Computed values

r2SCAN meta-GGA run on rhombohedral As4GaIn6P3 in No. 160 finished: volume = 26.5 Å³/atom
r2SCAN meta-GGA run on triclinic FeGaN8 in No. 2 finished: volume = 7.9 Å³/atom
r2SCAN meta-GGA run on BaSrMg4Ag6 in P6/mmm, +3% biaxial strain in the (10-10) plane finished: volume = 24.3 Å³/atom
rSCAN run on BaSe2S in P-421m finished: volume = 28.1 Å³/atom
DFT (PBEsol) run on monoclinic GeSi5 in No. 12 finished: volume = 20.4 Å³/atom
PET-OMat-S (machine-learned potential) run on orthorhombic AlGa2Y6Zn3 in No. 71, +2.4% [001] uniaxial strain finished: volume = 23.2 Å³/atom
PET-OMat-S (machine-learned potential) run on Ca2PdCuN2 in Pmmm finished: volume = 16.2 Å³/atom
r2SCAN meta-GGA run on orthorhombic ordered Al1.5Ga0.5SbBi in No. 42, -3% [010] uniaxial strain finished: volume = 30.2 Å³/atom
HSE06 hybrid DFT run on Ag2Al2SO3 in Pc finished: volume = 14.8 Å³/atom
MACE-MPA-0 (machine-learned potential) run on tetragonal AlBeInSe4 in No. 82 finished: volume = 25.0 Å³/atom
HSEsol+SOC run on orthorhombic Cu2NiW in No. 47 finished: volume = 12.1 Å³/atom
B1WC run on Pb2MgSnSe4 in P2/m finished: volume = 25.6 Å³/atom